formula & symmetry & system & theory & remark & surface energy [J/m²] \\
\hline
Hf$_2$Ce$_5$O$_{12}$ & No. 12 & (11$\bar{1}$) face & DFT-r2SCAN & - & 1.05 \\
Cu$_{13}$Ni$_3$ & No. 38 & (111) face, without spin polarization & DFT-r2SCAN & - & 1.78 \\
Zr3HgO & Cmcm & (021) surface & r2SCAN+rVV10 & - & 1.84 \\
antimony tritelluride (Sb$_2$Te$_3$) & No. 62 & (101) face & r2SCAN+rVV10 & - & 0.24 \\
Sn$_3$Cd$_6$Ba$_2$ & No. 189 & (20$\bar{2}$1) face & DFT-r2SCAN & - & 0.62 \\
NbGaSr$_2$O$_6$ & No. 87 & (100) face & DFT-r2SCAN & - & 1.30 \\
Ca3PN & Pm-3m & (110) surface & DFT-r2SCAN & - & 0.84 \\
Au$_5$Mn & No. 59 & (012) face & DFT-r2SCAN & - & 1.17 \\
Ga$_2$MgSiAs$_4$ & No. 121 & (001) face & DFT-r2SCAN & - & 0.86 \\
FeMo$_5$V$_6$ & No. 71 & (121) face & DFT-r2SCAN & - & 3.05 \\
Co$_4$ThYB$_4$ & No. 123 & (001) face, without spin polarization & DFT-r2SCAN & - & 2.00 \\
Rh$_7$Mg$_4$As$_6$ & No. 229 & (110) face & DFT-r2SCAN & - & 1.28 \\
Sr$_2$Zn$_3$P$_2$O$_{14}$Te$_2$ & No. 14 & (113) face & DFT-r2SCAN & perhaps lowered by a distortion & 0.82 \\
Dy$_2$O$_5$C & No. 63 & (110) face & DFT-r2SCAN & - & 0.70 \\
Y$_2$La$_2$O & No. 123 & (100) face & r2SCAN+rVV10 & - & 1.05 \\
Co$_4$ThPr & No. 47 & (001) face & DFT-r2SCAN & - & 1.57 \\